Computed values

Zr2TaRh3 [Immm] | r²SCAN | interband contribution to ε2 at 0.5 eV: 46 | interband contribution to ε2 at 0.75 eV: 36 | interband contribution to ε2 at 1 eV: 30 | interband contribution to ε2 at 1.25 eV: 25 | interband contribution to ε2 at 1.5 eV: 25 | interband contribution to ε2 at 2 eV: 23
TaV2Mo3 [P4/mmm] | r²SCAN | interband contribution to ε2 at 3 eV: 22 | interband contribution to ε2 at 5 eV: 15
Sc3Mg3Rh2 [P-62m] | r²SCAN | interband contribution to ε2 at 0.5 eV: 89 | interband contribution to ε2 at 0.75 eV: 52 | interband contribution to ε2 at 1 eV: 43 | interband contribution to ε2 at 1.25 eV: 28 | interband contribution to ε2 at 1.5 eV: 20 | interband contribution to ε2 at 2 eV: 15
Y2Ni3ZnSn4 [P-4m2] | r²SCAN | interband contribution to ε2 at 3 eV: 14 | interband contribution to ε2 at 5 eV: 9.9
Sr2Au6InAl [C2/m] | r²SCAN | interband contribution to ε2 at 3 eV: 5.1 | interband contribution to ε2 at 5 eV: 4.4
NaTl-type LiCd [Fd-3m] | r²SCAN | interband contribution to ε2 at 0.5 eV: 47 | interband contribution to ε2 at 0.75 eV: 33 | interband contribution to ε2 at 1 eV: 14 | interband contribution to ε2 at 1.25 eV: 6.3 | interband contribution to ε2 at 1.5 eV: 3.6 | interband contribution to ε2 at 2 eV: 1.6
MgCu2-type BaRh2 | r²SCAN | interband contribution to ε2 at 0.5 eV: 77 | interband contribution to ε2 at 0.75 eV: 64 | interband contribution to ε2 at 1 eV: 40 | interband contribution to ε2 at 1.25 eV: 20 | interband contribution to ε2 at 1.5 eV: 20 | interband contribution to ε2 at 2 eV: 22
HfCu4In [F-43m] | r²SCAN | interband contribution to ε2 at 0.5 eV: 8.9 | interband contribution to ε2 at 0.75 eV: 5.5 | interband contribution to ε2 at 1 eV: 14 | interband contribution to ε2 at 1.25 eV: 71 | interband contribution to ε2 at 1.5 eV: 68 | interband contribution to ε2 at 2 eV: 36
Mg2Ga2Al3 [Cmmm] | r²SCAN | interband contribution to ε2 at 0.5 eV: 166 | interband contribution to ε2 at 0.75 eV: 105 | interband contribution to ε2 at 1 eV: 67 | interband contribution to ε2 at 1.25 eV: 45 | interband contribution to ε2 at 1.5 eV: 34 | interband contribution to ε2 at 2 eV: 23
La2CuCdAs2O2 [P-4m2] | r²SCAN | interband contribution to ε2 at 3 eV: 4.1 | interband contribution to ε2 at 5 eV: 7.8
Y2Ir5Zn5 [Pmmm] | r²SCAN | interband contribution to ε2 at 3 eV: 10 | interband contribution to ε2 at 5 eV: 7.3
LaAu11Al [C2/m] | r²SCAN | interband contribution to ε2 at 3 eV: 9.4 | interband contribution to ε2 at 5 eV: 5.5